Q: What does HSE06 hybrid DFT give for AlFrTe₂ (P6₃/mmc)?
A: The calculated lowest direct band-gap energy E_dir is 1.583 eV and the m_h* (harmonic average over directions) is 0.473 mₑ.